Relaxed structures from a DFT study of Mo at the coincidence interface of Cu(111) with N-terminated wurtzite AlN(000-1)

They can include metastable forms and reference structures, such as a clean host or a free molecule. Learned potentials proposed many of the starting structures, and made any amorphous part.

A periodic cell (Al36Cu87MoN36, net moment 2.6 μB), relaxed in r2SCAN with the first 31 atoms held:
160
Lattice="8.849 2.1896 0 -6.3207 6.5687 0 0 0 24.7168" pbc="T T T"
N 1.268 1.197 20.802
N 4.221 1.946 20.802
N 7.165 2.668 20.793
N -0.849 3.388 20.788
N 2.096 4.128 20.802
N 5.052 4.867 20.788
N -2.939 5.585 20.788
N -0.002 6.317 20.793
N 2.95 7.044 20.793
Al 0.83 2.898 21.421
Al 3.788 3.657 21.421
Al -4.21 4.382 21.43
Al 6.73 4.368 21.43
Al -1.256 5.09 21.43
Al 1.677 5.837 21.444
Al -3.354 7.285 21.421
Al -0.411 8.023 21.444
Al 2.526 8.738 21.444
Cu -1.247 3.169 23.728
Cu 5.062 5.321 23.728
Cu -2.551 5.35 23.728
Cu -0.003 0.985 23.821
Cu 6.315 3.136 23.768
Cu 0.018 5.347 23.768
Cu 2.548 5.335 23.821
Cu -5.069 5.356 23.768
Cu -1.281 7.52 23.821
Cu 1.264 7.533 23.75
Cu 2.514 0.971 23.884
Cu 3.793 3.137 23.884
Cu 1.278 3.162 23.884
Cu -3.8 4.606 1.117
Cu -1.267 4.62 1.117
Cu 6.328 4.608 1.117
Cu -0.009 2.427 1.17
Cu 2.528 2.421 1.213
Cu 5.071 2.413 1.181
Cu 7.583 2.414 1.161
Cu 1.264 4.628 1.181
Cu 3.801 4.615 1.17
Cu -5.073 6.792 1.18
Cu -2.53 6.791 1.17
Cu 0.006 6.803 1.162
Cu 2.522 6.805 1.162
Cu -1.275 1.689 3.21
Cu 1.253 1.685 3.227
Cu 3.797 1.685 3.227
Cu 6.321 1.686 3.227
Cu -2.532 3.879 3.182
Cu -0.011 3.882 3.21
Cu 2.524 3.888 3.228
Cu 5.059 3.884 3.21
Cu -3.794 6.061 3.21
Cu -1.263 6.062 3.211
Cu 1.262 6.072 3.227
Cu 3.793 6.075 3.211
Cu 2.521 8.257 3.226
Cu -0.011 0.961 5.281
Cu 2.521 0.957 5.269
Cu 3.791 3.148 5.269
Cu 6.314 3.15 5.279
Cu -1.273 3.152 5.272
Cu 1.258 3.152 5.269
Cu -5.061 5.339 5.279
Cu -2.535 5.333 5.272
Cu -0.005 5.337 5.279
Cu 2.528 5.343 5.282
Cu 5.057 5.34 5.271
Cu -1.267 7.523 5.281
Cu 1.26 7.528 5.284
Cu 0.007 2.426 7.323
Cu 2.521 2.416 7.318
Cu 5.055 2.417 7.334
Cu 7.585 2.409 7.338
Cu -3.804 4.594 7.336
Cu -1.278 4.615 7.336
Cu 1.253 4.609 7.336
Cu 3.788 4.588 7.324
Cu 6.326 4.606 7.336
Cu -5.066 6.789 7.334
Cu -2.551 6.801 7.324
Cu -0.006 6.803 7.339
Cu 2.513 6.79 7.339
Cu -1.221 1.672 9.365
Cu 1.285 1.663 9.39
Cu 3.792 1.717 9.391
Cu 6.338 1.72 9.437
Cu -2.534 3.874 9.44
Cu -0.047 3.895 9.408
Cu 2.492 3.86 9.392
Cu 5.093 3.896 9.408
Cu -3.8 6.016 9.406
Cu 3.754 6.024 9.366
Cu -1.288 6.11 9.366
Cu 1.213 6.063 9.439
Cu 2.542 8.212 9.437
Cu 2.61 0.847 11.39
Cu 0.018 0.947 11.377
Cu 1.125 3.127 11.391
Cu 3.839 3.272 11.391
Cu -3.997 4.456 11.394
Cu 6.554 4.513 11.395
Cu -1.297 4.856 11.395
Cu 2.506 5.323 11.378
Cu -1.269 7.544 11.379
Mo 1.262 7.528 11.73
N 1.703 5.909 13.209
N -0.361 7.957 13.208
N 2.445 8.721 13.209
N 0.839 2.916 13.305
N 3.8 3.634 13.304
N -4.204 4.378 13.316
N 6.725 4.371 13.316
N -1.261 5.08 13.316
N -3.379 7.279 13.304
Al 1.252 1.204 13.841
Al 4.218 1.925 13.841
Al 2.111 4.133 13.841
Al 7.116 2.706 13.906
Al -0.853 3.383 13.86
Al 5.051 4.866 13.859
Al -2.937 5.58 13.86
Al -0.015 6.251 13.907
Al 3.009 7.061 13.906
N 1.25 1.196 15.752
N 4.227 1.928 15.752
N 7.153 2.658 15.784
N -0.845 3.387 15.781
N 2.105 4.141 15.752
N 5.05 4.858 15.78
N -2.944 5.587 15.78
N 0.01 6.308 15.785
N 2.948 7.056 15.784
Al 0.842 2.909 16.362
Al 3.793 3.637 16.362
Al -4.206 4.372 16.381
Al 6.733 4.373 16.381
Al -1.266 5.087 16.381
Al 1.694 5.829 16.395
Al -3.373 7.287 16.361
Al -0.426 8.009 16.395
Al 2.522 8.754 16.395
N 0.846 2.907 18.273
N 3.788 3.637 18.273
N 6.737 4.366 18.281
N -1.26 5.096 18.281
N 1.689 5.829 18.287
N 4.635 6.563 18.281
N -3.372 7.293 18.273
N -0.423 8.014 18.287
N 2.525 8.751 18.287
Al 1.266 1.206 18.893
Al 4.212 1.938 18.893
Al 7.159 2.667 18.894
Al -0.843 3.39 18.881
Al 2.105 4.124 18.893
Al 5.052 4.858 18.881
Al -2.946 5.588 18.881
Al 0.001 6.311 18.894
Al 2.952 7.048 18.894

A periodic cell (Al36Cu87MoN36, net moment 2.5 μB), relaxed in r2SCAN with the first 31 atoms held:
160
Lattice="8.849 2.1896 0 -6.3207 6.5687 0 0 0 24.7168" pbc="T T T"
N 1.268 1.197 20.802
N 4.221 1.946 20.802
N 7.165 2.668 20.793
N -0.849 3.388 20.788
N 2.096 4.128 20.802
N 5.052 4.867 20.788
N -2.939 5.585 20.788
N -0.002 6.317 20.793
N 2.95 7.044 20.793
Al 0.83 2.898 21.421
Al 3.788 3.657 21.421
Al -4.21 4.382 21.43
Al 6.73 4.368 21.43
Al -1.256 5.09 21.43
Al 1.677 5.837 21.444
Al -3.354 7.285 21.421
Al -0.411 8.023 21.444
Al 2.526 8.738 21.444
Cu -1.247 3.169 23.728
Cu 5.062 5.321 23.728
Cu -2.551 5.35 23.728
Cu -0.003 0.985 23.821
Cu 6.315 3.136 23.768
Cu 0.018 5.347 23.768
Cu 2.548 5.335 23.821
Cu -5.069 5.356 23.768
Cu -1.281 7.52 23.821
Cu 1.264 7.533 23.75
Cu 2.514 0.971 23.884
Cu 3.793 3.137 23.884
Cu 1.278 3.162 23.884
Cu -3.82 4.586 1.116
Cu -1.284 4.599 1.116
Cu 6.309 4.587 1.119
Cu -0.026 2.406 1.171
Cu 2.512 2.4 1.214
Cu 5.051 2.39 1.189
Cu 7.563 2.39 1.158
Cu 1.248 4.605 1.188
Cu 3.783 4.594 1.173
Cu -5.092 6.773 1.182
Cu -2.547 6.77 1.172
Cu -0.012 6.78 1.166
Cu 2.503 6.783 1.163
Cu -1.312 1.641 3.204
Cu 1.22 1.648 3.232
Cu 3.76 1.642 3.241
Cu 6.286 1.643 3.236
Cu -2.568 3.841 3.179
Cu -0.047 3.842 3.21
Cu 2.496 3.845 3.237
Cu 5.023 3.841 3.219
Cu -3.831 6.024 3.212
Cu -1.298 6.025 3.214
Cu 1.229 6.031 3.234
Cu 3.758 6.035 3.213
Cu 2.484 8.214 3.227
Cu -1.327 3.084 5.25
Cu -0.065 0.894 5.276
Cu 2.465 0.897 5.29
Cu 1.21 3.099 5.275
Cu 3.745 3.082 5.292
Cu 6.261 3.082 5.292
Cu -2.589 5.28 5.267
Cu -0.052 5.281 5.28
Cu 2.482 5.282 5.29
Cu 5.005 5.281 5.272
Cu -1.318 7.462 5.298
Cu 1.209 7.465 5.3
Cu 3.734 7.469 5.284
Cu -0.068 2.336 7.292
Cu 2.455 2.34 7.346
Cu -3.873 4.523 7.335
Cu -1.344 4.524 7.293
Cu 1.197 4.541 7.346
Cu 3.725 4.509 7.332
Cu 6.255 4.524 7.328
Cu -2.615 6.727 7.343
Cu 4.99 2.325 7.383
Cu 7.507 2.322 7.359
Cu -5.145 6.703 7.351
Cu -0.073 6.726 7.367
Cu 2.449 6.708 7.355
Cu -0.099 3.771 9.327
Cu -1.362 5.953 9.346
Cu -1.32 1.576 9.361
Cu 1.148 1.582 9.373
Cu -2.625 3.767 9.399
Cu 2.429 3.789 9.434
Cu 5.008 3.8 9.406
Cu -3.874 5.95 9.417
Cu 3.688 5.939 9.382
Cu 2.432 8.1 9.448
Cu 3.715 1.611 9.472
Cu 1.117 5.97 9.473
Cu 6.207 1.61 9.574
Cu -1.286 4.495 11.319
Cu -0.175 0.757 11.406
Cu 2.283 0.855 11.355
Cu 0.999 3.076 11.381
Cu 3.818 3.214 11.418
Cu -3.981 4.438 11.382
Cu 6.434 4.407 11.385
Cu 2.415 5.338 11.419
Cu 1.105 7.394 11.55
Mo -1.561 7.048 11.703
N -1.246 5.196 13.2
N 1.739 5.878 13.24
N -3.272 7.308 13.231
N -0.007 0.042 13.251
N -2.116 2.212 13.293
N 0.867 2.959 13.316
N 3.813 3.655 13.322
N -4.189 4.408 13.304
N -0.428 7.968 13.265
Al 1.289 1.245 13.832
Al 7.15 2.697 13.831
Al -0.836 3.427 13.817
Al 2.987 7.102 13.831
Al 4.234 2.004 13.948
Al 2.136 4.164 13.868
Al 5.054 4.894 13.858
Al -2.941 5.59 13.886
Al 0.08 6.29 13.915
N 1.292 1.222 15.744
N 7.162 2.677 15.746
N -0.837 3.425 15.74
N 4.23 1.952 15.813
N 2.123 4.155 15.778
N 5.061 4.879 15.777
N -2.925 5.611 15.776
N 0.025 6.321 15.788
N 2.962 7.077 15.755
Al 0.009 0.016 16.355
Al 2.959 0.735 16.397
Al -2.101 2.199 16.353
Al 0.853 2.931 16.352
Al 3.804 3.669 16.393
Al -4.205 4.393 16.369
Al -1.248 5.109 16.39
Al 1.719 5.852 16.39
Al -0.399 8.03 16.394
N 0.005 0.006 18.265
N 2.957 0.731 18.291
N -2.101 2.188 18.264
N 0.848 2.917 18.267
N 3.797 3.651 18.291
N -4.207 4.387 18.273
N -1.253 5.106 18.282
N 1.698 5.843 18.286
N -0.411 8.025 18.286
Al 1.267 1.216 18.892
Al 4.224 1.948 18.897
Al 7.171 2.679 18.887
Al -0.838 3.398 18.882
Al 2.108 4.135 18.893
Al 5.064 4.872 18.881
Al -2.939 5.593 18.888
Al 0.011 6.323 18.894
Al 2.959 7.063 18.888

A periodic cell (Al36Cu88MoN36, net moment 2.4 μB), relaxed in r2SCAN with the first 31 atoms held:
161
Lattice="8.849 2.1896 0 -6.3207 6.5687 0 0 0 24.7168" pbc="T T T"
N 1.268 1.197 20.802
N 4.221 1.946 20.802
N 7.165 2.668 20.793
N -0.849 3.388 20.788
N 2.096 4.128 20.802
N 5.052 4.867 20.788
N -2.939 5.585 20.788
N -0.002 6.317 20.793
N 2.95 7.044 20.793
Al 0.83 2.898 21.421
Al 3.788 3.657 21.421
Al -4.21 4.382 21.43
Al 6.73 4.368 21.43
Al -1.256 5.09 21.43
Al 1.677 5.837 21.444
Al -3.354 7.285 21.421
Al -0.411 8.023 21.444
Al 2.526 8.738 21.444
Cu -1.247 3.169 23.728
Cu 5.062 5.321 23.728
Cu -2.551 5.35 23.728
Cu -0.003 0.985 23.821
Cu 6.315 3.136 23.768
Cu 0.018 5.347 23.768
Cu 2.548 5.335 23.821
Cu -5.069 5.356 23.768
Cu -1.281 7.52 23.821
Cu 1.264 7.533 23.75
Cu 2.514 0.971 23.884
Cu 3.793 3.137 23.884
Cu 1.278 3.162 23.884
Cu -3.872 4.578 1.114
Cu -1.337 4.591 1.113
Cu 6.256 4.58 1.117
Cu -0.081 2.4 1.16
Cu 2.456 2.394 1.208
Cu 4.998 2.384 1.188
Cu 7.511 2.386 1.156
Cu 1.193 4.6 1.182
Cu 3.729 4.587 1.173
Cu -5.144 6.765 1.172
Cu -2.6 6.763 1.166
Cu -0.065 6.775 1.157
Cu 2.45 6.777 1.16
Cu -1.411 1.635 3.203
Cu 1.116 1.633 3.22
Cu 3.656 1.631 3.226
Cu 6.186 1.632 3.225
Cu -2.669 3.827 3.179
Cu -0.15 3.826 3.199
Cu 2.388 3.833 3.228
Cu 4.923 3.83 3.215
Cu -3.931 6.011 3.204
Cu -1.401 6.011 3.199
Cu 1.123 6.023 3.22
Cu 3.657 6.022 3.21
Cu 2.387 8.204 3.22
Cu -0.213 0.88 5.277
Cu 2.315 0.877 5.272
Cu -1.473 3.067 5.264
Cu 1.053 3.07 5.262
Cu 3.59 3.067 5.269
Cu 6.117 3.067 5.279
Cu -2.733 5.259 5.258
Cu -0.207 5.259 5.256
Cu 2.324 5.267 5.266
Cu 4.859 5.258 5.269
Cu -1.472 7.447 5.268
Cu 3.589 7.449 5.276
Cu 1.062 7.453 5.283
Cu -0.269 2.305 7.334
Cu 2.248 2.319 7.32
Cu 4.783 2.317 7.333
Cu -4.059 4.496 7.317
Cu -1.533 4.505 7.307
Cu 0.981 4.505 7.302
Cu 3.52 4.498 7.305
Cu 6.067 4.487 7.342
Cu -5.338 6.686 7.334
Cu -2.812 6.702 7.319
Cu -0.279 6.7 7.31
Cu 2.251 6.682 7.333
Cu 7.315 2.309 7.356
Cu 0.948 1.523 9.41
Cu 3.443 1.597 9.388
Cu 5.96 1.579 9.408
Cu -0.346 3.733 9.376
Cu -2.85 3.751 9.364
Cu 2.158 3.79 9.363
Cu 4.726 3.792 9.397
Cu -4.126 5.906 9.386
Cu -1.629 5.944 9.353
Cu 0.876 5.931 9.374
Cu 3.472 5.925 9.373
Cu 2.207 8.062 9.412
Cu 7.277 3.701 9.476
Cu -0.237 0.605 11.443
Cu 2.25 0.69 11.402
Cu -1.707 3.047 11.373
Cu 0.86 2.975 11.401
Cu 3.318 3.146 11.351
Cu -4.107 4.358 11.357
Cu -0.54 5.168 11.396
Cu 2.127 5.39 11.373
Cu -1.711 7.336 11.387
Cu 0.783 7.405 11.4
Mo 5.806 3.119 11.71
N 3.957 3.617 13.229
N 0.085 0.051 13.318
N 6.001 1.539 13.275
N -2.066 2.174 13.258
N -4.127 4.399 13.283
N -1.152 5.129 13.282
N 1.794 5.864 13.262
N -3.274 7.303 13.256
N 0.94 2.932 13.355
Al 2.221 4.15 13.836
Al -2.856 5.598 13.82
Al 3.047 7.098 13.821
Al 1.365 1.232 13.893
Al 4.274 1.927 13.923
Al -0.75 3.421 13.866
Al 5.111 4.92 13.889
Al 0.108 6.34 13.86
Al 7.306 2.699 13.976
N 1.338 1.223 15.796
N 4.277 1.949 15.797
N 7.225 2.693 15.829
N -0.791 3.406 15.768
N 2.187 4.148 15.754
N 5.112 4.872 15.779
N -2.88 5.605 15.753
N 0.07 6.347 15.759
N 3.012 7.075 15.755
Al -2.056 2.21 16.405
Al 0.909 2.932 16.366
Al 3.85 3.657 16.397
Al -4.156 4.399 16.364
Al -1.202 5.12 16.362
Al 1.759 5.852 16.364
Al -6.246 6.574 16.398
Al -3.309 7.292 16.396
Al -0.361 8.031 16.407
N -2.079 2.193 18.291
N 0.877 2.921 18.275
N 3.824 3.65 18.291
N -4.18 4.385 18.27
N -1.225 5.109 18.267
N 1.721 5.84 18.27
N -6.286 6.569 18.291
N -3.333 7.297 18.292
N -0.388 8.026 18.293
Al 1.297 1.216 18.895
Al 4.247 1.946 18.902
Al 7.195 2.677 18.896
Al -0.811 3.407 18.886
Al 2.133 4.139 18.895
Al 5.083 4.874 18.89
Al -2.912 5.591 18.886
Al 0.034 6.321 18.892
Al 2.982 7.054 18.891

A periodic cell (Al36Cu88MoN36, net moment 2.2 μB), relaxed in r2SCAN with the first 31 atoms held:
161
Lattice="8.849 2.1896 0 -6.3207 6.5687 0 0 0 24.7168" pbc="T T T"
N 1.268 1.197 20.802
N 4.221 1.946 20.802
N 7.165 2.668 20.793
N -0.849 3.388 20.788
N 2.096 4.128 20.802
N 5.052 4.867 20.788
N -2.939 5.585 20.788
N -0.002 6.317 20.793
N 2.95 7.044 20.793
Al 0.83 2.898 21.421
Al 3.788 3.657 21.421
Al -4.21 4.382 21.43
Al 6.73 4.368 21.43
Al -1.256 5.09 21.43
Al 1.677 5.837 21.444
Al -3.354 7.285 21.421
Al -0.411 8.023 21.444
Al 2.526 8.738 21.444
Cu -1.247 3.169 23.728
Cu 5.062 5.321 23.728
Cu -2.551 5.35 23.728
Cu -0.003 0.985 23.821
Cu 6.315 3.136 23.768
Cu 0.018 5.347 23.768
Cu 2.548 5.335 23.821
Cu -5.069 5.356 23.768
Cu -1.281 7.52 23.821
Cu 1.264 7.533 23.75
Cu 2.514 0.971 23.884
Cu 3.793 3.137 23.884
Cu 1.278 3.162 23.884
Cu -3.8 4.606 1.117
Cu -1.267 4.618 1.116
Cu 6.326 4.607 1.116
Cu -0.009 2.425 1.164
Cu 2.527 2.42 1.207
Cu 5.069 2.413 1.179
Cu 7.582 2.414 1.154
Cu 1.263 4.626 1.179
Cu 3.799 4.615 1.164
Cu -5.071 6.791 1.178
Cu -2.529 6.79 1.164
Cu 0.006 6.802 1.155
Cu 2.522 6.805 1.155
Cu -1.276 1.688 3.2
Cu 1.257 1.685 3.222
Cu 3.794 1.687 3.222
Cu 6.32 1.686 3.214
Cu -2.532 3.878 3.183
Cu -0.012 3.873 3.207
Cu 2.523 3.883 3.222
Cu 5.052 3.888 3.207
Cu -3.787 6.064 3.207
Cu -1.263 6.061 3.201
Cu 1.261 6.071 3.215
Cu 3.792 6.075 3.201
Cu 2.522 8.257 3.214
Cu -0.009 0.963 5.26
Cu 2.525 0.96 5.275
Cu -1.276 3.144 5.273
Cu 1.261 3.142 5.274
Cu 3.783 3.146 5.274
Cu 6.306 3.152 5.257
Cu -5.052 5.34 5.257
Cu -2.529 5.33 5.272
Cu -0.006 5.325 5.256
Cu 2.531 5.335 5.259
Cu 5.054 5.341 5.273
Cu -1.274 7.519 5.259
Cu 1.259 7.525 5.262
Cu 0.005 2.423 7.332
Cu 5.043 2.404 7.31
Cu 7.581 2.431 7.284
Cu -3.802 4.595 7.34
Cu -1.275 4.606 7.34
Cu 1.267 4.6 7.31
Cu 3.79 4.585 7.332
Cu 6.322 4.601 7.341
Cu -5.067 6.8 7.311
Cu -2.551 6.794 7.331
Cu -0.024 6.783 7.283
Cu 2.537 6.779 7.283
Cu 2.521 2.412 7.362
Cu 6.358 1.677 9.299
Cu 1.238 6.097 9.299
Cu 2.5 8.211 9.3
Cu -1.206 1.669 9.404
Cu 1.278 1.655 9.44
Cu 3.799 1.708 9.439
Cu 5.116 3.826 9.4
Cu -2.533 3.869 9.445
Cu 0 3.946 9.399
Cu 2.493 3.867 9.439
Cu -3.867 6.026 9.4
Cu 3.748 6.009 9.402
Cu -1.294 6.118 9.4
Cu 5.324 2.039 11.4
Cu 0.035 2.62 11.382
Cu -3.932 4.528 11.411
Cu 3.947 4.471 11.381
Cu 6.453 4.53 11.412
Cu -1.267 4.761 11.412
Cu 1.455 5.025 11.4
Cu -2.727 6.726 11.38
Cu -5.53 6.751 11.401
Cu 1.257 7.516 11.37
Mo 2.526 2.416 11.736
N 5.914 1.476 13.235
N 1.65 5.826 13.233
N 2.544 8.718 13.237
N 2.96 0.789 13.272
N 0.897 2.86 13.272
N 3.722 3.611 13.272
N 6.741 4.367 13.327
N -1.267 5.096 13.326
N 4.634 6.555 13.326
Al 7.189 2.666 13.825
Al -0.017 6.334 13.825
Al 2.937 7.019 13.825
Al 1.238 1.146 13.933
Al 4.275 1.941 13.932
Al -0.839 3.392 13.867
Al 2.068 4.174 13.931
Al 5.051 4.849 13.866
Al -2.953 5.589 13.866
N 1.267 1.196 15.803
N 4.219 1.942 15.802
N 7.174 2.66 15.754
N -0.83 3.39 15.77
N 2.096 4.126 15.801
N 5.045 4.844 15.77
N -2.954 5.598 15.77
N -0.003 6.326 15.753
N 2.938 7.035 15.753
Al 0.837 2.902 16.405
Al 3.788 3.645 16.405
Al 6.743 4.361 16.36
Al -1.26 5.102 16.359
Al 1.673 5.841 16.386
Al 4.627 6.559 16.359
Al -3.364 7.286 16.406
Al -0.405 8.02 16.386
Al 2.522 8.73 16.385
N 0.842 2.904 18.295
N 3.788 3.642 18.295
N 6.738 4.367 18.267
N -1.261 5.097 18.267
N 1.683 5.83 18.283
N 4.634 6.562 18.267
N -3.367 7.291 18.296
N -0.419 8.019 18.283
N 2.527 8.745 18.283
Al 1.263 1.199 18.901
Al 4.22 1.939 18.901
Al 7.163 2.668 18.892
Al -0.85 3.393 18.884
Al 2.101 4.129 18.901
Al 5.057 4.862 18.884
Al -2.945 5.581 18.884
Al -0.003 6.314 18.892
Al 2.951 7.044 18.892

A periodic cell (Al36Cu88MoN36, net moment 2 μB), relaxed in r2SCAN with the first 31 atoms held:
161
Lattice="8.849 2.1896 0 -6.3207 6.5687 0 0 0 24.7168" pbc="T T T"
N 1.268 1.197 20.802
N 4.221 1.946 20.802
N 7.165 2.668 20.793
N -0.849 3.388 20.788
N 2.096 4.128 20.802
N 5.052 4.867 20.788
N -2.939 5.585 20.788
N -0.002 6.317 20.793
N 2.95 7.044 20.793
Al 0.83 2.898 21.421
Al 3.788 3.657 21.421
Al -4.21 4.382 21.43
Al 6.73 4.368 21.43
Al -1.256 5.09 21.43
Al 1.677 5.837 21.444
Al -3.354 7.285 21.421
Al -0.411 8.023 21.444
Al 2.526 8.738 21.444
Cu -1.247 3.169 23.728
Cu 5.062 5.321 23.728
Cu -2.551 5.35 23.728
Cu -0.003 0.985 23.821
Cu 6.315 3.136 23.768
Cu 0.018 5.347 23.768
Cu 2.548 5.335 23.821
Cu -5.069 5.356 23.768
Cu -1.281 7.52 23.821
Cu 1.264 7.533 23.75
Cu 2.514 0.971 23.884
Cu 3.793 3.137 23.884
Cu 1.278 3.162 23.884
Cu -3.814 4.624 1.115
Cu -1.282 4.637 1.115
Cu 6.312 4.626 1.115
Cu -0.026 2.443 1.163
Cu 2.511 2.44 1.207
Cu 5.054 2.431 1.181
Cu 7.567 2.432 1.157
Cu 1.249 4.645 1.178
Cu 3.786 4.633 1.167
Cu -5.087 6.811 1.177
Cu -2.545 6.809 1.166
Cu -0.009 6.822 1.151
Cu 2.508 6.823 1.156
Cu -1.304 1.722 3.204
Cu 1.224 1.722 3.222
Cu 3.763 1.722 3.222
Cu 6.292 1.721 3.217
Cu -2.559 3.912 3.181
Cu -0.041 3.911 3.201
Cu 2.495 3.921 3.224
Cu 5.03 3.918 3.209
Cu -3.821 6.098 3.205
Cu -1.292 6.101 3.198
Cu 1.231 6.109 3.211
Cu 3.767 6.109 3.204
Cu 2.496 8.292 3.217
Cu -0.049 5.386 5.248
Cu -0.049 1.011 5.274
Cu 2.475 1.009 5.267
Cu -1.313 3.192 5.269
Cu 1.213 3.198 5.269
Cu 3.745 3.201 5.269
Cu 6.274 3.197 5.272
Cu -5.096 5.389 5.272
Cu -2.575 5.384 5.259
Cu 2.484 5.398 5.259
Cu 5.018 5.387 5.269
Cu -1.316 7.581 5.263
Cu 1.222 7.585 5.264
Cu -0.056 2.471 7.347
Cu 2.465 2.482 7.328
Cu 4.989 2.498 7.328
Cu 7.535 2.493 7.337
Cu -3.855 4.659 7.335
Cu -1.324 4.669 7.301
Cu 1.195 4.675 7.295
Cu 3.719 4.675 7.315
Cu 6.274 4.66 7.341
Cu -5.112 6.857 7.331
Cu -2.605 6.87 7.309
Cu -0.064 6.875 7.28
Cu 2.463 6.865 7.314
Cu 6.249 1.787 9.35
Cu 1.135 6.145 9.335
Cu -1.347 6.15 9.306
Cu 1.211 1.732 9.42
Cu 3.741 1.796 9.403
Cu -2.551 3.958 9.379
Cu -0.085 3.962 9.369
Cu 2.391 3.962 9.372
Cu 4.974 4.03 9.398
Cu -3.838 6.114 9.406
Cu 3.668 6.14 9.396
Cu 2.474 8.318 9.383
Cu -1.323 1.776 9.51
Cu -1.289 4.839 11.341
Cu 1.16 7.6 11.347
Cu 2.574 0.975 11.407
Cu 0.992 3.165 11.395
Cu 3.571 3.356 11.384
Cu -5.127 5.444 11.436
Cu 2.204 5.449 11.391
Cu 5.044 5.689 11.375
Cu -1.282 7.44 11.357
Cu -0.076 0.927 11.47
Mo 6.09 3.284 11.61
N 5.94 1.486 13.197
N 4.649 6.525 13.21
N 0.85 2.878 13.318
N 3.834 3.604 13.329
N 6.729 4.264 13.325
N -1.255 5.062 13.254
N 1.721 5.813 13.275
N -6.271 6.534 13.308
N -3.344 7.275 13.309
Al -0.843 3.356 13.826
Al -2.936 5.559 13.808
Al 0.02 6.279 13.792
Al 1.306 1.194 13.903
Al 4.231 1.907 13.894
Al 2.118 4.1 13.861
Al 5.05 4.849 13.917
Al 2.98 7.005 13.885
Al 7.241 2.597 13.983
N -2.943 5.564 15.744
N 0.011 6.306 15.723
N 1.28 1.189 15.801
N 4.24 1.915 15.788
N 7.184 2.631 15.833
N -0.842 3.367 15.752
N 2.121 4.108 15.773
N 5.066 4.844 15.797
N 2.97 7.028 15.78
Al -1.254 5.08 16.341
Al 0.847 2.897 16.374
Al 3.799 3.619 16.39
Al -4.195 4.362 16.392
Al 6.754 4.355 16.394
Al 1.692 5.812 16.365
Al -6.288 6.536 16.413
Al -3.352 7.263 16.378
Al -0.411 7.982 16.405
N 0.847 2.9 18.281
N 3.796 3.63 18.289
N 6.746 4.358 18.286
N -1.253 5.089 18.256
N 1.69 5.822 18.271
N 4.644 6.555 18.285
N -3.359 7.278 18.284
N -0.414 8.002 18.293
N 2.539 8.737 18.299
Al 1.275 1.198 18.895
Al 4.222 1.928 18.898
Al 7.17 2.656 18.895
Al -0.84 3.388 18.883
Al 2.107 4.12 18.892
Al 5.061 4.851 18.889
Al -2.934 5.577 18.885
Al 0.006 6.3 18.892
Al 2.956 7.033 18.895
